Task: estimate the r²SCAN result for a two-dimensional structure of GaS (+1.6% in-plane uniaxial strain perpendicular to the shortest lattice vector).
Answer: energy relative to the unstrained cell 1.729 meV/atom and uniaxial stress, positive in tension 1.384 N/m

Task: estimate the LDA+U result for MgO3Zn2 [Cmc21] (sheared by +4.5% between the [010] and [100] axes).
Answer: electron effective mass 0.27 electron masses

Q: What does r²SCAN give for hexagonal close-packed La (under biaxial strain of -0.8% in the (0001) plane)?
A: The density of states within about 0.2 eV of the Fermi level is 1.855 states/eV per atom, the mean Fermi velocity is 3.632 10⁵ m/s, the energy relative to the unstrained cell is 0.739 meV/atom and the mean in-plane stress, positive in tension is -0.396 GPa.

Q: What does PBE give for AlBN2 [P3m1]?
A: The static dielectric constant is 9.9.

Task: estimate the vdW-DF-cx result for CdMgSSe [P3m1] (fixed MgZnSSe cell) (remark: without LO-TO splitting).
Answer: highest zone-center phonon 389 cm⁻¹

Q: What does LDA give for Ge6SiSn3 [R3m] (under biaxial strain of -1% in the (0001) plane)?
A: The density of states within about 0.2 eV of the Fermi level is 0.041 states/eV per atom, the energy relative to the unstrained cell is 2.322 meV/atom and the mean in-plane stress, positive in tension is -1.457 GPa.

Q: What does PBE0@PBE give for AlGaIn2O6 [Cm] (under biaxial strain of -2% in the (001) plane)?
A: The calculated smallest direct gap is 3.901 eV.

Task: estimate the PET-MAD-S 1.6 (machine-learned potential) result for NbTi9 [P-6m2].
Answer: lowest optical phonon at the zone centre (negative if imaginary) -49.13 cm⁻¹

Task: estimate the PET-OMat-S (machine-learned potential) result for B2 AgF (under biaxial strain of -2% in the (001) plane).
Answer: energy relative to the unstrained cell 3.973 meV/atom and mean in-plane stress, positive in tension -2.256 GPa

Task: estimate the PBE result for BaClP [I4mm] (remark: doubtful: it includes the strain energy of another functional's geometry).
Answer: formation energy -0.95 eV per atom

Q: What does SevenNet-l3i5 (machine-learned potential) give for BiFe2O6Sc [R3]?
A: The lowest optical phonon at the zone centre (negative if imaginary) is 114.5 cm⁻¹.

Task: estimate the BLYP result for PtY2Zn [P4/mmm] (under biaxial strain of +0.5% in the (001) plane).
Answer: density of states within about 0.2 eV of the Fermi level 0.616 states/eV per atom, mean Fermi velocity 4.708 10⁵ m/s, energy relative to the unstrained cell 0.449 meV/atom and mean in-plane stress, positive in tension 0.676 GPa

Q: What does revTPSS give for Al2O6ScY [P-3m1] (remark: doubtful: it includes the strain energy of another functional's geometry)?
A: The formation energy is -3.28 eV per atom.

Q: What does r²SCAN give for Al3As2Sb [P3m1] (remark: doubtful)?
A: The mean electronic relative permittivity is 9.014 and the long-wavelength refractive index (mean over directions) is 3.002.

Q: What does PBE+D3(BJ) give for PtS4Sn [P3m1] (-0.8% uniaxial strain parallel to [11-20])?
A: The energy relative to the unstrained cell is 0.591 meV/atom and the uniaxial stress, positive in tension is -1.121 GPa.

Q: What does PBEsol give for Pb3Y [Pm-3m]?
A: The shear modulus (Hill average) is 12.31 GPa, the Young's modulus (Hill average) is 34.44 GPa, the elastic constant C11 is 62.83 GPa, the elastic constant C12 is 53.43 GPa, the elastic constant C44 is 22.93 GPa and the Poisson's ratio (Hill average) is 0.399.